At the HSE06 hybrid DFT level, an As vacancy near the interface of Al2O3 on cation-terminated In0.5Ga0.5As(001) (within the In0.5Ga0.5As layer, 7.9 Å from its lower (001) face (cation-terminated) adjoining Al2O3 at interface 2, first shell 2 Ga + 2 In) (remark: one site in one model; one charge is only metastable; includes a wider rearrangement of the stack; this method missed its lab check) shows a transition level above valence band of In0.5Ga0.5As (-1/-2) of 1.12 eV, a transition level below conduction band of In0.5Ga0.5As (-1/-2) of -0.60 eV, a transition level above valence band of amorphous Al2O3 (-1/-2) of 3.01 eV and a transition level below conduction band of amorphous Al2O3 (-1/-2) of 2.43 eV.